{"formula": "Ba2OsH6", "sg": "Fm-3m", "case": "(111) surface, 13.8 Å film", "xc": "r2SCAN", "specific surface energy [J/m²]": 0.44}
{"formula": "Cs5F4Cl (100)", "sg": "C2/m, monoclinic", "case": "slab thickness = 12.5 Å", "xc": "r2SCAN+SOC", "remark": "doubtful: it includes the strain energy of another functional's geometry", "specific surface energy [J/m²]": 0.20}
{"formula": "diindium selenide (001)", "sg": "Cmcm, orthorhombic", "case": "slab thickness = 9.0 Å", "xc": "SOGGA", "remark": "doubtful: it includes the strain energy of another functional's geometry", "specific surface energy [J/m²]": 0.35}
{"formula": "Ta4Mo3", "sg": "R-3m", "case": "(0001) surface, 19.6 Å film", "xc": "HSE03", "remark": "doubtful: it includes the strain energy of another functional's geometry", "specific surface energy [J/m²]": 3.05}